ZrO2(-111) (monoclinic, clean surface), N atom (bonded to H, N and C) of intact adsorbed benzotriazole, at a coverage of 0.75/nm² by r2SCAN ΔSCF on r2SCAN+rVV10 geometries (remark: not checked against measurements) -> core-level N 1s binding-energy shift (relative to N bonded to H, C and N in gaseous benzotriazole) 0.58 eV, initial-state part of the N 1s shift (relative to N bonded to H, C and N in gaseous benzotriazole) 1.86 eV, final-state (screening) part of the N 1s shift (relative to N bonded to H, C and N in gaseous benzotriazole) -1.28 eV
the aqueous oxidation of the Si-H bond of SiH2(OH)-H by peracetic acid, 3 further explicit waters, etchant at 1 mol/L, multistep oxidation by ωB97M-V/SMD//B3LYP-D4 (remark: this method missed its lab check) -> Δ‡G at 25 °C (greatest increase from the reactants or any preceding local minimum) 98.2 kJ/mol, per-bond log10 TST rate (rate in s⁻¹) for 1 M etchant at T = 25 °C -4.4, log_10 of the second-order transition-state theory rate constant per bond in M⁻¹ s⁻¹ (25 °C, dilute limit) -4.4
gas-phase ligand exchange Ni(acac)2 + SiH(CH3)3 → NiH(acac) + Si(CH3)3(OC(CH3)(CHC(CH3)(O))), acac: acetylacetonate by PBE0-D3(BJ)//ωB97X-D3(BJ) (remark: not checked against measurements; the saddle lies below the separated products; a ground state's spin is unsure) -> 298 K activation enthalpy for the triplet channel measured from the separated-reactant asymptote 74.5 kJ/mol
pristine (110) surface of rutile SnO2, ordered monolayer of the carboxylic acid C12H25NO2 (R-COOH → RCOO* + H*, R = 11-aminoundecyl, H* on a surface anion), coverage 4.66 molecules nm⁻², 2 per surface cell by rev-vdW-DF2 (remark: not checked against measurements; sensitive to the slab's thickness; not every molecule is bonded to the surface; protons moved, so the layer isn't quite the equation's product) -> SAM formation energy per molecule vs the unfunctionalized surface and gas-phase precursor (negative if exothermic) -2.77 eV, energy change per unit area on reaction of the gas with the uncoated surface (negative if energy is released) -12.9 eV/nm²
oxygen interstitial (O_i) in amorphous Ga-Zn oxide with Ga:Zn = 5:1, site adopting a peroxide structure at charge 0, where one O sits 2.00 Å from Ga and 2.32 Å from Zn, and the other 1.89 and 1.93 Å from two Ga, electron chemical potential at the CBM, energies relative to ½O2 by DFT-r2SCAN (remark: a learned potential made the glass; not checked against measurements, and a related check on crystals missed; a single hole may be bound too weakly; one site in one model) -> energy of formation for charge state -1 -0.56 eV
a-InGaZnO4 with interstitial O, at a site where it rests at charge 0 as a peroxide ion, with O bonded to Ga at 2.00 Å, Zn at 2.28 Å, and O bonded to Ga at 1.93 Å, Zn at 2.14 Å, In at 2.43 Å by DFT-HSE06 (remark: a learned potential made the glass; not checked against measurements, and a related check on crystals missed; one site in one model) -> (0/2-) thermodynamic transition level above the valence band edge 1.34 eV
the gas-phase reaction MoH2Cp2 + Si(NH2)(OSiH3)3 → MoH2(NH2)Cp + Si(OSiH3)3(cyclo[CHCHCHCHCH]), second reactant: a molecular model of an amino group on oxide; surface modeled: silicon oxynitride by r2SCAN-D4//ωB97X-D3(BJ) (remark: not checked against measurements; the saddle lies below the separated products; another of the model's groups binds in the highest saddle, which may lie too low; part of the path wasn't followed, so the barrier may be higher) -> enthalpy of the singlet transition state relative to the separated reactants at 298 K 219.0 kJ/mol
O vacancy near the interface of SiO2 on Si3N4 (model 2), d = 0.6 Å from interface 1 into a-SiO2, local coordination 2 × Si by DFT-r2SCAN (remark: one site in one model; the same calculation in HSE06 missed its lab check) -> effective U for charge state +1 -0.04 eV, effective U for charge state 0 2.63 eV, effective U for charge state -1 1.34 eV
α-quartz GeO2 [P3121], P on Ge's site next to Y on Ge's site, charge 0, atom: O with 1 P at 1.49 Å and 1 Y at 2.20 Å, 1.5 Å from the defect by PBEsol ΔSCF on r2SCAN geometries (remark: such values missed their lab check) -> O 1s XPS chemical shift relative to the defect-free host 0.14 eV
amorphous In-Zn oxide (In:Zn = 1:3), O atom (bonded to 4 Zn; 2.87 Å from the defect) at interstitial H (charge -1; as H on metal; nearest metals Zn at 1.6 Å, In at 1.9 Å, Zn at 2.4 Å, Zn at 3.1 Å and Zn at 3.4 Å) by DFT-r2SCAN (remark: not checked against measurements; a learned potential made the glass; usually not the lowest form at this charge; without the cell's charged background, about 0.2 eV higher per unit of positive charge; with the core hole its sign may differ) -> initial-state contribution to the O 1s binding energy shift from the average over O atoms in the defect-free film -0.65 eV, initial-state O 1s core-level shift (CLS) from the same atom's binding energy in the pristine structure -0.06 eV
reaction Ta(NH3)Cp2* → TaCp2* + NH3* on N-terminated ε-TaN(10-11) by r2SCAN+rVV10//rev-vdW-DF2 (remark: the same calculation in rev-vdW-DF2 missed its lab check) -> activation energy from the adsorbed reactant 0.82 eV
V_N + 2H defect close to the Al2O3/Al0.25Ga0.75N(0001) interface, distance from interface 1 1.5 Å, within Al0.25Ga0.75N, (0001) Ga-face in contact with Al2O3 by HISS (remark: one site in one model; the defect moves or rebonds away from this site; not checked against measurements) -> total energy gain from adding 2 free H atoms, charge state +1 throughout 3.61 eV
GaN(0001) with a mixed termination of 75% Ga–NH2 and 25% Ga–NH3, etch step *Ga + *NH2 + HF(g) + H2O(g) → *Ga-F + H2O(g) + NH3(g) (HF turning NH2 into NH3, with H2O as the proton's relay), surface area of 1.05 nm² per cell by transition-state theory on ωB97M-V//r2SCAN+rVV10 (remark: not checked against measurements; the polar slab has an unscreened field) -> log10 of the first-order rate constant in s⁻¹ for barrier crossing from an intermediate at 25 °C -10.6, log10 of the first-order rate constant in s⁻¹ for barrier crossing from an intermediate at 250 °C -0.2, log10 of the first-order rate constant in s⁻¹ for barrier crossing from an intermediate at 600 °C 5.3
gas-phase formation of ZrClF3 and BCl2F from ZrF4 and BCl3 via ligand exchange by CCSD(T)//ωB97X-D3(BJ) (remark: not checked against measurements) -> heat of reaction ΔH at 298 K -38.5 kJ/mol
I-precovered Mo(321) (6.3 I per nm²) with adsorbed OH, in-plane cell area 1.11 nm² by rev-vdW-DF2 -> net adsorbate charge (Bader partitioning of the electron density) -0.59 e, work-function difference between the surface with and without the adsorbate -0.02 eV, highest harmonic wavenumber of the adsorbate 3611 cm^-1
Al–Cl bond cleavage in Al(CH3CH(CH2)CH3)3Cl* to give Al(CH3CH(CH2)CH3)3* and Cl* on the Al-terminated (100) surface of NiAl by harmonic transition-state theory on rev-vdW-DF2 (remark: this method missed its lab check on barriers; no saddle was found on the path) -> 200 °C forward rate constant, log10(k/s⁻¹) 8.7, 300 °C forward rate constant, log10(k/s⁻¹) 9.7, 400 °C forward rate constant, log10(k/s⁻¹) 10.5, 300 °C reverse rate constant per site at unit coverages, log10(k/s⁻¹) 6.7
β-Si3N4(0001) with 6.0 NH2 and 6.0 NH per nm², etch step (*N)2(*NH)SiH + HF(g) → (*N)2(*NH)SiF + H2(g) (HF replacing H), 1.50 nm² cell by HSE06-D3(BJ)//r2SCAN+rVV10 (remark: r2SCAN+rVV10 missed its lab check on barriers) -> activation energy E_a with respect to the adsorbed reactant state 1.87 eV
amorphous Ga-Zn oxide (Ga:Zn = 1:2), O atom (bonded to 1 Ga and 3 Zn; 3.03 Å from the defect) at interstitial H (charge +1; as a hydroxyl; nearest metals Ga at 2.4 Å, Zn at 2.4 Å, Zn at 2.5 Å, Zn at 2.9 Å and Zn at 3.0 Å) by HSE06 on r2SCAN geometries (remark: such values missed their lab check; a learned potential made the glass; includes a lasting rearrangement of the glass; the sign means little, as η is near 1) -> C_Q(¹⁷O) -2.52 MHz
tetragonal SrTiO3, Rh_Ti, spin-polarized, total moment 3 μB at charge state +2 and 2 μB at charge state +1 by DFT-r2SCAN (remark: depends on the cell's size; the host itself traps this carrier about as well; may include a distortion of the host itself; this method missed its lab check) -> (2+/+) thermodynamic transition level above the valence band edge 0.30 eV, (2+/+) thermodynamic transition level below the conduction band edge 2.01 eV
In_4 supported on CH3-passivated Si(111), every top-layer Si atom capped by a single CH3, most stable structure located, not reacted with the substrate by DFT-PBEsol (remark: the same calculation in r2SCAN+rVV10 missed its lab check) -> E_b/n relative to isolated adatoms (positive = attractive) 1.22 eV, binding energy of one atom to the rest of the adsorbed cluster, relative to an isolated adatom (positive if bound) 2.00 eV, binding energy per atom relative to free atoms (positive = bound) 1.44 eV, energy required to break up into separate 2- and 2-atom clusters on the surface 2.20 eV
amorphous In-Zn oxide (In:Zn = 1:2), Zn atom (bonded to 4 O; 3.25 Å from the defect) at an O vacancy (charge 0; the missing O was bonded to 2 In and 2 Zn; nearest metals Zn at 1.7 Å, In at 2.1 Å, In at 2.1 Å, Zn at 2.7 Å and Zn at 3.3 Å) by DFT-r2SCAN (remark: such values missed their lab check; a learned potential made the glass; it may ionize in a larger cell) -> ⁶⁷Zn NQCC (C_Q) 24.5 MHz, EFG asymmetry parameter η 0.14
hydrogen interstitial (H_i) in amorphous In-Ti oxide with In:Ti = 5:1, site-averaged value by DFT-r2SCAN (remark: a learned potential made the glass; not checked against measurements; the RPA puts such levels lower in energy; single trapped electrons weren't searched, and may be lower in hybrids) -> E_CBM − ε(+1/-1) (hydride only for q = -1) -1.03 eV
2H-MoS2 (P63/mmc) with Sb on 2.08% of the S sites (7.7×10²⁰ cm⁻³), bulk layered crystal, periodic array of neutral dopants, at the undoped r2SCAN+rVV10 lattice, site symmetry 3m by r2SCAN+rVV10 (remark: not checked against measurements) -> ⟨d_NN⟩ around Sb 2.727 angstrom, displacement Δr of Sb relative to the host lattice site 0.40 angstrom, average bond length of the replaced host atom before doping 2.405 angstrom
In-Zn-O in the amorphous phase (In:Zn at. ratio 1:1), O atom (neighbours Zn at 1.94 Å (which has 4 O), Zn at 2.02 Å (4 O), In at 2.17 Å (6 O), In at 2.47 Å (4 O); 3.9 Å from the defect) at an O vacancy holding one H (charge -1; as H on metal; the missing O was bonded to 1 In and 2 Zn; nearest metals Zn at 1.7 Å, In at 1.9 Å, Zn at 2.0 Å, Zn at 3.1 Å and Zn at 3.4 Å) by HSE06 ΔSCF on r2SCAN geometries (remark: not checked against measurements; a learned potential made the glass; it may ionize in a larger cell; metals trap two of the electrons, and in HSE06 such forms are almost never as stable as charge +1; without the cell's charged background, about 0.2 eV higher per unit of positive charge) -> O 1s core-level binding energy shift relative to the O average in the defect-free film -0.49 eV
rs-Zn0.67Mg0.33O with 8.33% La and 4.17% charge-compensating vacancies on the cation sites, zero stress, one Zn26Mg16La4O48 special quasirandom structure (SQS) by r2SCAN+rVV10 -> Zn effective coordination number 5.3, average bond length l_av of Zn 2.107 angstrom, Mg effective coordination number 5.7, average bond length l_av of Mg 2.108 angstrom, La effective coordination number 5.3, average bond length l_av of La 2.339 angstrom
rhombohedral BaTiO3, Be_Ti, under the most favourable growth conditions for the dopant, Δμ_Be = -4.85 eV and Δμ_Ti = -8.9 eV relative to the elemental phases by r2SCAN with HSE06 band edges (remark: not checked against measurements) -> formation energy in the +2 charge state with the Fermi level at the valence band maximum 1.08 eV, formation energy in the +1 charge state with the Fermi level at the valence band maximum 2.01 eV, formation energy in the -2 charge state with the Fermi level at the valence band maximum 5.25 eV, defect formation energy at mid-gap 1.29 eV
In-Ga-O in the amorphous phase (In:Ga at. ratio 1:5), Ga atom (bonded to 4 O; to 5 O without the defect; 3.68 Å from the defect) at an O vacancy (charge +2; the missing O was bonded to 1 In and 2 Ga; nearest metals Ga at 2.1 Å, Ga at 2.3 Å, In at 2.4 Å, Ga at 3.1 Å and Ga at 3.2 Å) by HSE06 on r2SCAN geometries (remark: such values missed their lab check; a learned potential made the glass; includes a lasting rearrangement of the glass) -> C_Q(⁷¹Ga) 20.1 MHz
hydroxylated bixbyite In2O3(111), with 3.4 bridging OH per nm², reaction O-SnBr3* + H2O → O-SnBr2(OH)* + HBr (co-reactant's ligand exchange; following O-H* + SnBr4 → O-SnBr3* + HBr; the grafted Sn is bonded to one O and one OH of the surface), 1.78 nm² cell by ωB97M-V//r2SCAN+rVV10 (remark: not checked against measurements) -> adsorption energy before reaction (negative if bound) -1.06 eV, ΔE_rxn from the separated reactants to the separated products 0.71 eV, energy of the adsorbed products relative to the separated reactants, before desorption 0.42 eV, product desorption energy 0.29 eV
gaseous AlMe3(PH3), name: trimethyl(phosphine)aluminium by binary-encounter-Bethe (BEB) theory on Hartree-Fock orbitals with an ωB97M-V threshold (remark: this method missed its lab check) -> total electron-impact ionization cross section at the peak 17.5 Å²
Si2Cl6* → 2 SiCl3* on Si-terminated NiSi2(111) with 5.2 CH2CHCH2/nm² preadsorbed, in-plane cell area 1.15 nm² by RPBE//rev-vdW-DF2 (remark: the layer has a lower arrangement that the search missed; the barrier may be too high, as the path starts above the reactants' lowest state; the surface itself rearranges; the layer rearranges into a higher form than its reference, and a lower one may exist; the search may have missed a lower arrangement of the layer; the barrier may be too low, as DFT didn't follow the whole path) -> saddle-point energy with respect to the gaseous reactant 8.92 eV
CuAl [No. 12], randomly placed F atoms on Cu sites, defect-to-lattice-site ratio 6.0:100, corresponding to 12% of the copper positions by DFT-PBEsol (remark: many defects may have changed form on relaxing) -> electronic density of states at the Fermi energy, N(E_F) 0.23 states/(eV atom)
α-cristobalite SiO2(101) with 4.9 single silanols per nm², band of the O-H stretch of weakly hydrogen-bonded OH bonded to Si (one mode per cell) at the reacting site before the step O-HfBr3* + H2S → O-HfBr2(SH)* + HBr (earlier: HfBr4 binds at O-H and loses Br as HBr), 1.6 nm² cell by HSE06-D3(BJ) -> mean internuclear distance r of the bonds taking part in the stretch 0.966 angstrom